First-principles data

According to DFT (r2SCAN), TaCo3 (I4/mmm) has a wavelength of the reflectance dip of 740 nm and a R$_{min}$ at the reflectivity dip of 56 %.
At the DFT (r2SCAN) level, tetragonal TbCr$_2$Si$_2$ (#139) shows a wavelength of the reflectance dip of 460 nm and a R$_{min}$ at the reflectivity dip of 41 %.